Compound & Space group & Case & Theory & Formation energy [eV per atom] & lab value \\
\hline
AgCu$_2$NbSe$_4$ & #111 & - & HSE06 hybrid DFT & -0.63 & - \\
K$_3$Ho(PO$_4$)$_2$ & #11 & - & r2SCAN meta-GGA & -2.84 & - \\
cubic PbTiO$_3$ & #221 & - & r2SCANh & -2.52 & PbTiO3 (tetragonal, P4mm): formation enthalpy -1145.2 kJ/mol, or -2.3738 eV/atom (298 K) \\
PKU-5 (Al4B6O15) & - & - & HSE06 hybrid DFT & -2.78 & - \\
Sb$_2$SeS$_2$ & #62 & - & r2SCAN+rVV10 & -0.22 & - \\
Ag$_2$Mo$_2$O$_7$ & #2 & - & HSE06 hybrid DFT & -1.44 & - \\
ThHfN2 & R-3m & - & r2SCAN meta-GGA & -1.80 & - \\
colquiriite-type LiCaGaF$_6$ & - & - & r2SCAN+rVV10 & -3.48 & - \\
Cu$_2$MgSnTe$_4$ & #121 & - & r2SCAN+rVV10 & -0.36 & - \\
Sr$_3$Au$_4$Al$_4$ & #217 & - & GGA-PBEsol & -0.63 & - \\
Cu$_6$CoO$_8$ & #225 & - & r2SCAN meta-GGA & -0.77 & - \\
Zr$_4$Pd$_{18}$Cd$_2$C & #107 & ISPIN = 1 & r2SCAN meta-GGA & -0.61 & - \\
Ba$_3$Pt & #65 & - & r2SCAN+rVV10 & -0.48 & - \\
PtZnGa & #62 & - & MS2 & -0.52 & - \\
Cr$_8$Hf$_7$ZrF$_{48}$ & #139 & - & r2SCAN+U & -3.54 & - \\
Sr$_2$Ca$_2$Bi$_2$O & #139 & - & r2SCAN+rVV10 & -1.80 & - \\
TmNiGe$_3$ & #65 & - & r2SCAN meta-GGA & -0.58 & - \\
SrPbBi2TiNb2O12 & I4mm & - & r2SCAN+rVV10 & -2.56 & - \\
Ba$_3$Bi$_2$Se$_6$ & #12 & - & r2SCAN+rVV10 & -1.47 & - \\
BiI3-type VBr$_3$ & - & - & optB88-vdW & -0.93 & formation enthalpy -107 kcal/mol (298 K) \\
Tm$_2$MnGe$_4$O$_{12}$ & #67 & - & r2SCAN+U & -2.56 & - \\
TiRh7 & Fm-3m & - & r2SCAN meta-GGA & -0.35 & - \\
Zr4Ru2In5 & P2/m & - & r2SCAN meta-GGA & -0.47 & - \\
BaPtSn$_3$ & #107 & - & r2SCAN+rVV10 & -0.76 & - \\
AgMgInSe$_3$ & #8 & - & r2SCAN+rVV10 & -0.80 & - \\
Sr$_2$Al$_6$O$_{11}$ & #58 & - & r2SCAN meta-GGA & -3.33 & - \\
BaSeF & C2/m & - & r2SCAN meta-GGA & -2.91 & - \\
Sr3GeO5 & I4/mcm & - & r2SCAN meta-GGA & -2.77 & - \\
Cs$_2$Ti$_4$O$_9$ & #12 & - & r2SCAN meta-GGA & -3.11 & - \\
MgPt5As & P4/mmm & - & r2SCAN meta-GGA & -0.53 & - \\
Hf2Ni2Hg & Cmmm & - & r2SCAN meta-GGA & -0.42 & - \\
NaInSn$_2$ & #19 & - & r2SCAN meta-GGA & -0.22 & - \\